Calculated properties

HfPSe in P4/nmm by r2SCAN meta-GGA → ΔH_f -1.2 eV/atom
Mg2PaN3 in C2/m by r2SCAN meta-GGA → ΔH_f -1.4 eV/atom